Calculated properties

With r²SCAN, we obtain for the silicon self-interstitial in β-silicon nitride (total spin moment of 0 μB in the -2 charge state and 1 μB in the -3 charge state) (remark: a lower electronic state was found; one vibration describes it poorly; from an extrapolated curve; such values missed their lab check) a S (q = -3, from the q = -2 geometry) of 8.1.
With PBE0-D3(BJ) on r²SCAN+rVV10 geometries, we obtain for one NO molecule in amorphous SiC:H dielectric whose H atomic fraction is 42% (represented by Si₄₀C₄₄H₆₀) (diffusion bottleneck in a single cell, its center 1.58 Å from the closest atom of the guest-free glass, closest contact d(N–H) = 1.41 Å) (remark: not checked against measurements; the glass is a bond-switching model; the search can miss sites where the gas takes an electron or reacts; for the intact gas, which may also react with the glass; what the saddle joins is unconfirmed; the gas is partly an ion, which semilocal DFT favours; the top is approximate, as no saddle converged) an energy barrier for permeation from the gas phase to the highest saddle point on the most favourable path through the glass of 0.74 eV and an E_TS − E_min for diffusion (TS: highest point of the easiest path through the glass, min: lowest-energy site) of 0.96 eV.
Calculations on CCCH₂CH(O)O* dissociation to CCCH₂CHO* + O* at the (110) surface of tungsten with rev-vdW-DF2 (remark: this method missed its lab check) yield an activation energy (E_a) relative to the adsorbed reactant state of 0.52 eV.
With rev-vdW-DF2//r²SCAN+rVV10, we obtain for the etch step *Zr + *OH + HF(g) → *Zr-F + H2O(g) (HF turning OH into H2O; once the site has reacted with 1 HF) on bare monoclinic ZrO2(-111) (1.33 nm² cell) (remark: not checked against measurements; other bonds change too) an E_ads before reaction (negative = bound) of -0.71 eV.
Calculations on diffusion of the Ti vacancy along the coincidence interface of C54 TiSi2(001) with Si-terminated 3C-SiC(111) (3 surface cells matched to 7, twisted by 10.7°, SiC under 1.6% and 1% strain, shortest axis taken as a and longest as c) with GGA-PBEsol (remark: the same calculation in r2SCAN missed its lab check; an idealized interface; may depend on the cell's width) yield a ΔE_m ([110]) of 3.25 eV, an in-plane diffusion barrier normal to [110] of 3.25 eV, an excess migration barrier over bulk for the easiest direction of -0.59 eV and a migration barrier in the easiest direction minus the bulk's, plus the segregation energy of -2.58 eV.
Calculations on one Mo atom adsorbed on two Rh monolayers grown pseudomorphically on Ru(0001) with r²SCAN+rVV10 (remark: this method missed its lab check on metal adatoms; the slab's magnetism may be an artefact; the added element's arrangement is assumed) yield an E_ad, free-atom reference (negative for exothermic adsorption) of -4.971 eV.
Calculations on the decomposition of NH₃* to NH₂* + H* on the (110) surface of molybdenum precovered with ethylbenzene at 1.1 molecules per square nanometer (1.75 nm² cell, PhEt: ethylbenzene) with r²SCAN+rVV10//rev-vdW-DF2 (remark: the same calculation in rev-vdW-DF2 missed its lab check on clean surfaces' barriers; the clean surface's cell may differ in width) yield a ΔΔE_TS (covered − clean, each vs. gas phase) of 0.11 eV.
With HSE, we obtain for missing In atom with H added, near the boundary of amorphous Al₂O₃ on amorphous In₃GaZn₂O₈ (at a depth of 2.3 Å in amorphous In₃GaZn₂O₈ from interface 1) (remark: one site in one model; includes a wider rearrangement of the stack; the defect moves or rebonds away from this site; not checked against measurements) an E_b(H) at constant q = +2 (vs. free H atom, E_b > 0 means bound) of 4.55 eV, an E_b(H) at constant q = -2 (vs. free H atom, E_b > 0 means bound) of 5.10 eV and an E_b(H) at E_F = E_C of a-In₃GaZn₂O₈ (vs. free H atom, E_b > 0 means bound) of 4.69 eV.
With ωB97M-V/SMD//B3LYP-D4 with 12 explicit outer waters, we obtain for the aqueous half-reaction [MoO2(OH)(H2O)3]⁺ + H⁺ + e⁻ ⇌ [MoO(OH)2(H2O)3]⁺ (remark: the method's mean absolute error on like measurements is 0.19 V) a standard-state reduction potential referenced to SHE of 0.33 V.
With RPBE//r²SCAN+rVV10, we obtain for the reaction HfH3* + F* → Hf vacancy + HfH3F(g) at a top Hf atom (originally bonded to 6 F) on amorphous HfF4 (1.39 nm² cell) (remark: not checked against measurements; includes a rearrangement of the surface; one site of one small amorphous model) a desorption energy (E_des) of the etch product of 2.36 eV.
Calculations on the gas-phase ion-pair formation e⁻ + nPrCOOH → CH3CH2CHC(O)OH⁺ (rearranged) + H⁻ + e⁻ (parent molecule: butyric acid) with PBE0-D3(BJ)//ωB97X-D3(BJ) (remark: not checked against measurements) yield a thermodynamic energy threshold E_thr at 0 K of 9.87 eV.
With DD-PBE0, we obtain for Si self-diffusion along the Σ5 (210)[001] symmetric tilt grain boundary in diamond-cubic Si (charge state q = 0) (remark: not checked against measurements; a lower path may exist) an activation energy for Si vacancy migration along [001] of 1.78 eV, an activation energy for Si vacancy migration along [12̄0] of 1.99 eV, a Si SIA migration energy along [001] of 0.72 eV and a Si SIA migration energy along [12̄0] of 0.73 eV.
With LDA, we obtain for wurtzite ZnO with Mg on 58.3% of the cation sites (stress-free, one quasi-random Mg28Zn20O48 cell, single domain) (remark: the same calculation in r2SCAN+rVV10 missed its lab check) a piezoelectric charge coefficient (d33) of 20.0 pm/V, a piezoelectric charge coefficient (d31) of -8.7 pm/V, a piezoelectric charge coefficient (d15) of -9.9 pm/V and a piezoelectric strain coefficient d33,f of a laterally clamped film, along c of 9.20 pm/V.
Calculations on gaseous InMe3(C2H4) (name: (ethylene)trimethylindium) with ωB97M-V without VV10//ωB97X-D3(BJ) (remark: not checked against measurements) yield a mean static electronic polarizability ⟨α⟩ of 15.6 Å³.
Calculations on the band of the bend of OH bonded to Si (the highest in wavenumber of 3 such; one mode per cell) at the reacting site before the step Hf-O-H* + HfCl4 → Hf-O-HfCl3* + HCl (earlier: HfCl4 binds at O-H and loses Cl as HCl, then H2O replaces the grafted group's Cl with OH, releasing HCl (three times)) on α-cristobalite SiO2(101) with 4.9 single silanols per nm² (1.6 nm² cell) with GGA-PBEsol (remark: not checked against measurements; rough, from few k-points) yield an IR intensity per cell summed over both in-plane directions of 46 km/mol.
With ωB97M-V with measured sublimation enthalpies and rev-vdW-DF2's formation energy of the solid, we obtain for the reaction Ti(CH3CH(CH3)O)4(g) + Al(C2H5)3(g) → TiAl(s) + 2 CH3CH2CH3(g) + 2 CH3CHCH2(g) + C2H4(g) + 4 CO(g) + 11/2 H2(g) (remark: this method missed its lab check) a reaction enthalpy ΔH at T = 298 K of 9.47 eV.